Simulation summary

With r²SCAN+U, we obtain for Ca1 Mn1 O6 Si2 [C2/c] an averaged Ca self-IFC of 123 N/m, an averaged Mn self-IFC of 156 N/m, an averaged Si self-IFC of 722 N/m and an averaged O self-IFC of 309 N/m. With r²SCAN+rVV10, we obtain for Ge1 Te4 Y2 [C2/m] an averaged Y self-IFC of 98 N/m, an averaged Ge self-IFC of 38 N/m and an averaged Te self-IFC of 77 N/m. Calculations on LaNi2P2 [I4/mmm] with DFT (r2SCAN) yield an averaged La self-IFC of 107 N/m, an averaged Ni self-IFC of 108 N/m and an averaged P self-IFC of 144 N/m. Calculations on InAsSe [Pnma] with r²SCAN+rVV10 yield an averaged In self-IFC of 132 N/m, an averaged As self-IFC of 124 N/m and an averaged Se self-IFC of 108 N/m. Calculations on Mo1 O4 Zr1 [C2/m] with r²SCAN+U yield an averaged Zr self-IFC of 304 N/m, an averaged Mo self-IFC of 402 N/m and an averaged O self-IFC of 202 N/m. Calculations on Ag2 Co1 Cr2 S6 [C2/m] with DFT (r2SCAN) yield an averaged Ag self-IFC of 82 N/m, an averaged Co self-IFC of 241 N/m, an averaged Cr self-IFC of 183 N/m and an averaged S self-IFC of 161 N/m. With DFT (r2SCAN), we obtain for O4 Pd1 V1 [I4₁md] an averaged Pd self-IFC of 536 N/m, an averaged V self-IFC of 260 N/m and an averaged O self-IFC of 222 N/m. Calculations on PdBi [P63/mmc] with DFT (r2SCAN) yield an averaged Pd self-IFC of 80 N/m and an averaged Bi self-IFC of 90 N/m. With r²SCAN+U, we obtain for Ruddlesden–Popper Ca₃Mn₂O₇ [Cmc2₁] an averaged Ca self-IFC of 130 N/m, an averaged Mn self-IFC of 428 N/m and an averaged O self-IFC of 195 N/m. Calculations on UO2(H2PO2)2·H2O [P21/c] with r²SCAN+rVV10 yield an averaged U self-IFC of 766 N/m, an averaged H self-IFC of 190 N/m, an averaged P self-IFC of 883 N/m and an averaged O self-IFC of 344 N/m. With DFT (r2SCAN), we obtain for Ag1 K1 Np1 S3 [Cmcm] an averaged K self-IFC of 21 N/m, an averaged Ag self-IFC of 83 N/m, an averaged Np self-IFC of 185 N/m and an averaged S self-IFC of 99 N/m. Calculations on C2HK5N4 [P4/ncc] with r²SCAN+rVV10 yield an averaged K self-IFC of 42 N/m, an averaged C self-IFC of 834 N/m, an averaged N self-IFC of 444 N/m and an averaged H self-IFC of 25 N/m. With DFT (r2SCAN), we obtain for α-Dy₂S₃ an averaged Dy self-IFC of 130 N/m and an averaged S self-IFC of 115 N/m. With r²SCAN+U, we obtain for Ni1 O8 P2 Sn1 [P2₁/m] an averaged Ni self-IFC of 184 N/m, an averaged Sn self-IFC of 429 N/m, an averaged P self-IFC of 1000 N/m and an averaged O self-IFC of 356 N/m. Calculations on I3 Mg1 Rb1 [Pnma] with r²SCAN+rVV10 yield an averaged Rb self-IFC of 25 N/m, an averaged Mg self-IFC of 53 N/m and an averaged I self-IFC of 46 N/m. With r²SCAN+rVV10, we obtain for Hg2BeTe3 [Cmc21] an averaged Hg self-IFC of 64 N/m, an averaged Be self-IFC of 94 N/m and an averaged Te self-IFC of 116 N/m. Calculations on Ir2 Si1 [Pnma] with DFT (r2SCAN) yield an averaged Ir self-IFC of 242 N/m and an averaged Si self-IFC of 179 N/m. Calculations on Ag3 F8 [P2₁/c] with DFT (r2SCAN) yield an averaged Ag self-IFC of 363 N/m and an averaged F self-IFC of 122 N/m. Calculations on Bi3 In5 [I4/mcm] with r²SCAN+rVV10 yield an averaged In self-IFC of 33 N/m and an averaged Bi self-IFC of 41 N/m. With DFT (r2SCAN), we obtain for gamma-Ca₂SiO₄ an averaged Ca self-IFC of 148 N/m, an averaged Si self-IFC of 721 N/m and an averaged O self-IFC of 261 N/m. With DFT (r2SCAN), we obtain for Ba2 O32 Ta15 [R3̄] an averaged Ba self-IFC of 50 N/m, an averaged Ta self-IFC of 441 N/m and an averaged O self-IFC of 216 N/m. With r²SCAN+rVV10, we obtain for Hf1 Rb3 Sc3 Se8 [R3̄m] an averaged Rb self-IFC of 36 N/m, an averaged Sc self-IFC of 116 N/m, an averaged Hf self-IFC of 145 N/m and an averaged Se self-IFC of 102 N/m. Calculations on Cd1 Cl3 Tl1 [Pnma] with r²SCAN+rVV10 yield an averaged Tl self-IFC of 26 N/m, an averaged Cd self-IFC of 89 N/m and an averaged Cl self-IFC of 56 N/m. Calculations on ordered MgTe₀.₈Se₀.₂ [P3m1] with r²SCAN+rVV10 yield an averaged Mg self-IFC of 83 N/m, an averaged Te self-IFC of 97 N/m and an averaged Se self-IFC of 89 N/m.